* orthorhombic In$_{18}$O$_{19}$ in Imm2, #44, temperature: 900, bands: hse06, carriers: electrons, doping: 19: AMSET without the carriers' screening of phonons (r2SCAN's bands fitted to HSE06's, with spin-orbit coupling) AMSET-calculated electron mobility μ$_e$ at 900 K 28 cm²/(V s), AMSET electron mobility along the second-best axis at 900 K 20 cm²/(V s), relative contribution of polar optical phonons to electron scattering in the pure crystal at 900 K 97 %, polar optical phonon scattering rate of electrons in the pure crystal at 900 K 250.8 per ps, AMSET-calculated mobility at 900 K for an electron concentration of 10¹⁹ cm⁻³ 25 cm²/(V s), n-type electrical conductivity from AMSET at a carrier density of 10¹⁹ cm⁻³ and T = 900 K 40 S/cm
* AgScTe2 in C2/m: AMSET without the carriers' screening of phonons (r2SCAN's bands fitted to HSE06's, with spin-orbit coupling) AMSET-calculated electron mobility μ$_e$ at 900 K 10 cm²/(V s), AMSET power factor at 900 K and optimal electron doping 21.9 μW/(cm K²), n-type Seebeck coefficient S (10¹⁹ cm⁻³, 900 K, AMSET) -471 μV K⁻¹, maximum n-type thermoelectric figure of merit at 900 K for an assumed κ$_L$ 1.10, AMSET electron mobility along the second-best axis at 900 K 10 cm²/(V s), polar optical phonon scattering rate of electrons in the pure crystal at 900 K 213.5 per ps
* cubic Ga$_{12}$HgCs$_4$Sb$_6$P$_4$ in I$\bar{4}$3m, #217, temperature: 900, bands: hse06, carriers: electrons, doping: 19: AMSET without the carriers' screening of phonons (r2SCAN's bands fitted to HSE06's, with spin-orbit coupling) AMSET-calculated electron mobility μ$_e$ at 900 K 84 cm²/(V s), AMSET electron mobility along the second-best axis at 900 K 84 cm²/(V s), relative contribution of polar optical phonons to electron scattering in the pure crystal at 900 K 89 %, polar optical phonon scattering rate of electrons in the pure crystal at 900 K 45.8 per ps, AMSET-calculated mobility at 900 K for an electron concentration of 10¹⁹ cm⁻³ 67 cm²/(V s), n-type electrical conductivity from AMSET at a carrier density of 10¹⁹ cm⁻³ and T = 900 K 107 S/cm
* monoclinic BiO$_2$ in C2/c, #15: AMSET without the carriers' screening of phonons (r2SCAN's bands fitted to HSE06's, with spin-orbit coupling) AMSET-calculated electron mobility μ$_e$ at 900 K 3 cm²/(V s), AMSET power factor at 900 K and optimal electron doping 4.1 μW/(cm K²), n-type Seebeck coefficient S (10¹⁹ cm⁻³, 900 K, AMSET) -448 μV K⁻¹, maximum n-type thermoelectric figure of merit at 900 K for an assumed κ$_L$ 0.30, AMSET electron mobility along the second-best axis at 900 K 3 cm²/(V s), polar optical phonon scattering rate of electrons in the pure crystal at 900 K 561.1 per ps
* SnWO4 in Pnna, temperature: 900, bands: hse06, carriers: electrons, doping: 19: AMSET without the carriers' screening of phonons (r2SCAN's bands fitted to HSE06's, with spin-orbit coupling) AMSET-calculated electron mobility μ$_e$ at 900 K 1 cm²/(V s), AMSET electron mobility along the second-best axis at 900 K 1 cm²/(V s), relative contribution of polar optical phonons to electron scattering in the pure crystal at 900 K 89 %, polar optical phonon scattering rate of electrons in the pure crystal at 900 K 819.6 per ps, AMSET-calculated mobility at 900 K for an electron concentration of 10¹⁹ cm⁻³ 1 cm²/(V s), n-type electrical conductivity from AMSET at a carrier density of 10¹⁹ cm⁻³ and T = 900 K 2 S/cm
* BaSrBiI in R3m, temperature: 900, bands: hse06, carriers: electrons, doping: 19: AMSET without the carriers' screening of phonons (r2SCAN's bands fitted to HSE06's, with spin-orbit coupling) AMSET-calculated electron mobility μ$_e$ at 900 K 11 cm²/(V s), AMSET electron mobility along the second-best axis at 900 K 11 cm²/(V s), relative contribution of polar optical phonons to electron scattering in the pure crystal at 900 K 96 %, polar optical phonon scattering rate of electrons in the pure crystal at 900 K 351.4 per ps, AMSET-calculated mobility at 900 K for an electron concentration of 10¹⁹ cm⁻³ 11 cm²/(V s), n-type electrical conductivity from AMSET at a carrier density of 10¹⁹ cm⁻³ and T = 900 K 18 S/cm
* AgCu2Sc3Se6 in C2/m: AMSET without the carriers' screening of phonons (r2SCAN's bands fitted to HSE06's, with spin-orbit coupling) AMSET-calculated electron mobility μ$_e$ at 900 K 5 cm²/(V s), AMSET power factor at 900 K and optimal electron doping 17.6 μW/(cm K²), n-type Seebeck coefficient S (10¹⁹ cm⁻³, 900 K, AMSET) -539 μV K⁻¹, maximum n-type thermoelectric figure of merit at 900 K for an assumed κ$_L$ 0.96, AMSET electron mobility along the second-best axis at 900 K 5 cm²/(V s), polar optical phonon scattering rate of electrons in the pure crystal at 900 K 302.6 per ps
* Te8S in C2, temperature: 900, bands: hse06, carriers: electrons, doping: 19: AMSET without the carriers' screening of phonons (r2SCAN's bands fitted to HSE06's, with spin-orbit coupling) AMSET-calculated electron mobility μ$_e$ at 900 K 15 cm²/(V s), AMSET electron mobility along the second-best axis at 900 K 15 cm²/(V s), relative contribution of polar optical phonons to electron scattering in the pure crystal at 900 K 73 %, polar optical phonon scattering rate of electrons in the pure crystal at 900 K 82.8 per ps, AMSET-calculated mobility at 900 K for an electron concentration of 10¹⁹ cm⁻³ 14 cm²/(V s), n-type electrical conductivity from AMSET at a carrier density of 10¹⁹ cm⁻³ and T = 900 K 23 S/cm
* rhombohedral MgTe in R$\bar{3}$m, #166, temperature: 900, bands: hse06, carriers: electrons, doping: 19: AMSET without the carriers' screening of phonons (r2SCAN's bands fitted to HSE06's, with spin-orbit coupling) AMSET-calculated electron mobility μ$_e$ at 900 K 12 cm²/(V s), AMSET electron mobility along the second-best axis at 900 K 15 cm²/(V s), relative contribution of polar optical phonons to electron scattering in the pure crystal at 900 K 96 %, polar optical phonon scattering rate of electrons in the pure crystal at 900 K 333.8 per ps, AMSET-calculated mobility at 900 K for an electron concentration of 10¹⁹ cm⁻³ 11 cm²/(V s), n-type electrical conductivity from AMSET at a carrier density of 10¹⁹ cm⁻³ and T = 900 K 18 S/cm
* orthorhombic TaCu$_3$Te$_2$Se$_2$ in Cmm2, #35, temperature: 900, bands: hse06, carriers: electrons, doping: 19: AMSET without the carriers' screening of phonons (r2SCAN's bands fitted to HSE06's, with spin-orbit coupling) AMSET-calculated electron mobility μ$_e$ at 900 K 18 cm²/(V s), AMSET electron mobility along the second-best axis at 900 K 19 cm²/(V s), relative contribution of polar optical phonons to electron scattering in the pure crystal at 900 K 65 %, polar optical phonon scattering rate of electrons in the pure crystal at 900 K 38.7 per ps, AMSET-calculated mobility at 900 K for an electron concentration of 10¹⁹ cm⁻³ 11 cm²/(V s), n-type electrical conductivity from AMSET at a carrier density of 10¹⁹ cm⁻³ and T = 900 K 18 S/cm
* trigonal SnMg$_{11}$As$_8$ in P$\bar{3}$m1, #164, temperature: 900, bands: hse06, carriers: electrons, doping: 19: AMSET without the carriers' screening of phonons (r2SCAN's bands fitted to HSE06's, with spin-orbit coupling) AMSET-calculated electron mobility μ$_e$ at 900 K 30 cm²/(V s), AMSET electron mobility along the second-best axis at 900 K 26 cm²/(V s), relative contribution of polar optical phonons to electron scattering in the pure crystal at 900 K 98 %, polar optical phonon scattering rate of electrons in the pure crystal at 900 K 186.6 per ps, AMSET-calculated mobility at 900 K for an electron concentration of 10¹⁹ cm⁻³ 29 cm²/(V s), n-type electrical conductivity from AMSET at a carrier density of 10¹⁹ cm⁻³ and T = 900 K 46 S/cm
* rhombohedral Bi$_2$SnMg$_4$Ba in R$\bar{3}$m, #166, temperature: 900, bands: hse06, carriers: electrons, doping: 19: AMSET without the carriers' screening of phonons (r2SCAN's bands fitted to HSE06's, with spin-orbit coupling) AMSET-calculated electron mobility μ$_e$ at 900 K 56 cm²/(V s), AMSET electron mobility along the second-best axis at 900 K 73 cm²/(V s), relative contribution of polar optical phonons to electron scattering in the pure crystal at 900 K 90 %, polar optical phonon scattering rate of electrons in the pure crystal at 900 K 102.4 per ps, AMSET-calculated mobility at 900 K for an electron concentration of 10¹⁹ cm⁻³ 53 cm²/(V s), n-type electrical conductivity from AMSET at a carrier density of 10¹⁹ cm⁻³ and T = 900 K 128 S/cm
* rhombohedral SnGe$_3$Se$_4$ in R3m, #160, temperature: 900, bands: hse06, carriers: electrons, doping: 19: AMSET without the carriers' screening of phonons (r2SCAN's bands fitted to HSE06's, with spin-orbit coupling) AMSET-calculated electron mobility μ$_e$ at 900 K 69 cm²/(V s), AMSET electron mobility along the second-best axis at 900 K 63 cm²/(V s), relative contribution of polar optical phonons to electron scattering in the pure crystal at 900 K 77 %, polar optical phonon scattering rate of electrons in the pure crystal at 900 K 76.7 per ps, AMSET-calculated mobility at 900 K for an electron concentration of 10¹⁹ cm⁻³ 68 cm²/(V s), n-type electrical conductivity from AMSET at a carrier density of 10¹⁹ cm⁻³ and T = 900 K 156 S/cm
* cubic In$_2$Ni$_2$O$_7$ in Fd$\bar{3}$m, #227, temperature: 900, bands: hse06, carriers: electrons, doping: 19: AMSET without the carriers' screening of phonons (r2SCAN's bands fitted to HSE06's, with spin-orbit coupling) AMSET-calculated electron mobility μ$_e$ at 900 K 1 cm²/(V s), AMSET electron mobility along the second-best axis at 900 K 1 cm²/(V s), relative contribution of polar optical phonons to electron scattering in the pure crystal at 900 K 91 %, polar optical phonon scattering rate of electrons in the pure crystal at 900 K 300.5 per ps, AMSET-calculated mobility at 900 K for an electron concentration of 10¹⁹ cm⁻³ 1 cm²/(V s), n-type electrical conductivity from AMSET at a carrier density of 10¹⁹ cm⁻³ and T = 900 K 2 S/cm
* monoclinic Sn$_2$Mg$_2$AsP$_3$ in C2, #5: AMSET without the carriers' screening of phonons (r2SCAN's bands fitted to HSE06's, with spin-orbit coupling) AMSET-calculated electron mobility μ$_e$ at 900 K 110 cm²/(V s), AMSET power factor at 900 K and optimal electron doping 30.9 μW/(cm K²), n-type Seebeck coefficient S (10¹⁹ cm⁻³, 900 K, AMSET) -286 μV K⁻¹, maximum n-type thermoelectric figure of merit at 900 K for an assumed κ$_L$ 0.73, AMSET electron mobility along the second-best axis at 900 K 107 cm²/(V s), polar optical phonon scattering rate of electrons in the pure crystal at 900 K 57.6 per ps
* hexagonal CaPo in P6$_3$/mmc, #194, temperature: 900, bands: hse06, carriers: electrons, doping: 19: AMSET without the carriers' screening of phonons (r2SCAN's bands fitted to HSE06's, with spin-orbit coupling) AMSET-calculated electron mobility μ$_e$ at 900 K 14 cm²/(V s), AMSET electron mobility along the second-best axis at 900 K 17 cm²/(V s), relative contribution of polar optical phonons to electron scattering in the pure crystal at 900 K 97 %, polar optical phonon scattering rate of electrons in the pure crystal at 900 K 267.4 per ps, AMSET-calculated mobility at 900 K for an electron concentration of 10¹⁹ cm⁻³ 14 cm²/(V s), n-type electrical conductivity from AMSET at a carrier density of 10¹⁹ cm⁻³ and T = 900 K 22 S/cm